crystal; system; theory; remark; 0 K thermochemical threshold energy [eV]
gas-phase dissociative electron attachment e⁻ + BCl2(OMe) → BCl2⁻ + OCH3; -; r2SCAN-D4//ωB97X-D3(BJ); not checked against measurements; 4.35
gas-phase dissociative ionization e⁻ + MoCpH2 → MoCpH⁺ + H + 2 e⁻; -; PBE0-D3(BJ)//ωB97X-D3(BJ); not checked against measurements; 8.98
electron-induced dipolar dissociation of gaseous IF₂ into F⁻ and IF⁺; -; PBE0-D3(BJ)//ωB97X-D3(BJ); not checked against measurements; 9.31
gas-phase DI process e⁻ + HfCl₃(OSiH₃) → 2e⁻ + HfCl₃⁺ + SiH₃O; -; ωB97M-V//ωB97X-D3(BJ); not checked against measurements; 13.86
gas-phase EI fragmentation BClBr + e⁻ → [BCl]⁺ + Br + 2e⁻; -; B2GP-PLYP-D3(BJ)//ωB97X-D3(BJ); not checked against measurements; 12.50
gas-phase dissociative electron attachment e⁻ + SiH3(dmae) → SiH3⁻ + dmae; dmae: 2-dimethylaminoethoxo; r2SCAN-D4//ωB97X-D3(BJ); not checked against measurements; 2.91
AsH + Br⁺ + 2e⁻ channel in the electron ionization of gas-phase AsHBr; -; CCSD(T)//ωB97X-D3(BJ); not checked against measurements; 14.17
the gas-phase dissociative ionization e⁻ + MoBr2 → MoBr + Br⁺ + 2 e⁻; -; ωB97M-V//ωB97X-D3(BJ); not checked against measurements; 14.93
gas-phase dissociative electron attachment e⁻ + Si(OH)2(OEt) → Si(OH)2 + OEt⁻; -; r2SCAN-D4//ωB97X-D3(BJ); not checked against measurements; 1.41
the gas-phase dissociative ionization e⁻ + HfCpCl3 → HfCl3 + Cp⁺ + 2 e⁻; -; B2GP-PLYP-D3(BJ)//ωB97X-D3(BJ); not checked against measurements; 12.88
gas-phase dissociative electron attachment e⁻ + HfCl(OMe)3 → HfCl(OMe)2⁻ + OCH3; -; ωB97M-V//ωB97X-D3(BJ); not checked against measurements; 4.53
the gas-phase dissociative electron attachment e⁻ + InH2(tBu) → InH2 + tBu⁻; -; B2GP-PLYP-D3(BJ)//ωB97X-D3(BJ); not checked against measurements; 2.39